First-principles data

HISS gives an O vacancy near the interface of SiO2 on Si0.75Ge0.25(001) strained to Si (4.2 Å into the amorphous SiO2 from interface 1, at a site bonded to 2 Si) (remark: one site in one model; shallow levels aren't counted) a stable charge across the gap of Si0.75Ge0.25 of 0.00 e.